Simulation summary

Mg2Zn2SSe3 (space group P3m1), -2% uniaxial strain along [11-20]
functional: DFT (r2SCAN)
static εr: 8

monoclinic Pb2SnSTeSe (space group #5)
functional: DFT (PBEsol)
remark: doubtful: it relaxed to a cell whose proportions differ from the given one's by over 8%
average volume per atom: 28 Å3/atom

monoclinic W2Ru2CN (space group #6)
functional: vdW-DF2
heat of formation: 0.2 eV/atom

rhombohedral Cd2YSbO6 (space group #146)
functional: DFT-LDA
heat of formation: -2.2 eV/atom